* Ru2TeSe3 (#6): r²SCAN+rVV10 interband ε2 (3 eV) 15, interband ε2 (5 eV) 7.8
* intermetallic MgAgZn3 (#11): r²SCAN interband ε2 (3 eV) 11, interband ε2 (5 eV) 2.3
* La4HfN5 (I4): r²SCAN interband ε2 (0.5 eV) 12, interband ε2 (0.75 eV) 3.1, interband ε2 (1 eV) 1.7, interband ε2 (1.25 eV) 1.8, interband ε2 (1.5 eV) 1.2, interband ε2 (2 eV) 2.4
* Sc6GeC2S3 (C2/m): r²SCAN interband ε2 (3 eV) 9.5, interband ε2 (5 eV) 7.3
* intermetallic FeRuRhGa (#216): r²SCAN interband ε2 (0.5 eV) 23, interband ε2 (0.75 eV) 16, interband ε2 (1 eV) 13, interband ε2 (1.25 eV) 13, interband ε2 (1.5 eV) 23, interband ε2 (2 eV) 32
* intermetallic Ni3RhPt4 (#139): r²SCAN interband ε2 (3 eV) 13, interband ε2 (5 eV) 5.0
* yttrium magnesium tin nitride (Y2MgSnN) (#123): r²SCAN interband ε2 (3 eV) 11, interband ε2 (5 eV) 7.0
* lanthanum copper gallium silicide (LaCu2GaSi) (#129): r²SCAN interband ε2 (3 eV) 13, interband ε2 (5 eV) 8.5
* intermetallic NbW2 (#164): r²SCAN interband ε2 (3 eV) 22, interband ε2 (5 eV) 21
* La4SnGeTe2 (#10): r²SCAN+rVV10 interband ε2 (0.5 eV) 18, interband ε2 (0.75 eV) 15, interband ε2 (1 eV) 13, interband ε2 (1.25 eV) 13, interband ε2 (1.5 eV) 12, interband ε2 (2 eV) 8.7
* SrCaAg2Zn2 (P-3m1): r²SCAN interband ε2 (3 eV) 3.7, interband ε2 (5 eV) 2.8
* palladium indium boride (Pd6In2B) (#225): r²SCAN interband ε2 (3 eV) 8.0, interband ε2 (5 eV) 6.2
* intermetallic MoNi2Au (#123): r²SCAN interband ε2 (0.5 eV) 71, interband ε2 (0.75 eV) 52, interband ε2 (1 eV) 47, interband ε2 (1.25 eV) 37, interband ε2 (1.5 eV) 30, interband ε2 (2 eV) 29
* intermetallic YPd6In (#123): r²SCAN interband ε2 (3 eV) 16, interband ε2 (5 eV) 7.0
* SrPdZn3 (Cmcm): r²SCAN interband ε2 (0.5 eV) 85, interband ε2 (0.75 eV) 50, interband ε2 (1 eV) 36, interband ε2 (1.25 eV) 32, interband ε2 (1.5 eV) 27, interband ε2 (2 eV) 13
* intermetallic Sr2PtAu3Ga4 (#115): r²SCAN interband ε2 (0.5 eV) 62, interband ε2 (0.75 eV) 61, interband ε2 (1 eV) 46, interband ε2 (1.25 eV) 29, interband ε2 (1.5 eV) 22, interband ε2 (2 eV) 16
* Y3Pd2Ga7 (Cmmm): r²SCAN interband ε2 (0.5 eV) 44, interband ε2 (0.75 eV) 45, interband ε2 (1 eV) 42, interband ε2 (1.25 eV) 41, interband ε2 (1.5 eV) 35, interband ε2 (2 eV) 19
* Y2IrIn (P4/mmm): r²SCAN interband ε2 (0.5 eV) 41, interband ε2 (0.75 eV) 28, interband ε2 (1 eV) 26, interband ε2 (1.25 eV) 28, interband ε2 (1.5 eV) 19, interband ε2 (2 eV) 13
* intermetallic Ca3Pt8Cu (#160): r²SCAN interband ε2 (0.5 eV) 77, interband ε2 (0.75 eV) 53, interband ε2 (1 eV) 28, interband ε2 (1.25 eV) 39, interband ε2 (1.5 eV) 28, interband ε2 (2 eV) 16
* LaTiNbIr2 (I-4m2): r²SCAN interband ε2 (3 eV) 13, interband ε2 (5 eV) 14
* La2NiPN (#11): r²SCAN interband ε2 (0.5 eV) 10, interband ε2 (0.75 eV) 10, interband ε2 (1 eV) 15, interband ε2 (1.25 eV) 15, interband ε2 (1.5 eV) 15, interband ε2 (2 eV) 11
* Rh8AuB5 (C2/m): r²SCAN interband ε2 (3 eV) 10, interband ε2 (5 eV) 9.6
* Y3Ni2Si3 (Cmcm): r²SCAN interband ε2 (3 eV) 13, interband ε2 (5 eV) 9.2
* Sc2MnRh5B2 (P4/mbm): r²SCAN interband ε2 (0.5 eV) 29, interband ε2 (0.75 eV) 39, interband ε2 (1 eV) 28, interband ε2 (1.25 eV) 27, interband ε2 (1.5 eV) 28, interband ε2 (2 eV) 21